DFT results

TaVSi2Sb2 [P4mm]
functional: AM05
density of states within about 0.2 eV of the Fermi level: 0.243 states/eV per atom